| compound | case | functional | remark | net s spin on the atom (in its PAW sphere) [electrons] |
|---|---|---|---|---|
| amorphous InGaZnO4 | H atom (neighbours Ga at 1.57 Å (which has 3 O); nearest O at 2.46 and 2.60 Å) at an O vacancy holding one H (charge 0; as H on metal; the missing O was bonded to 2 In and 1 Ga; nearest metals Ga at 2.1 Å, Ga at 2.3 Å, In at 2.5 Å, In at 2.7 Å and In at 3.4 Å) | r2SCAN | a learned potential made the glass; it may ionize in a larger cell; this form is never the stable one in HSE06 | 0.005 |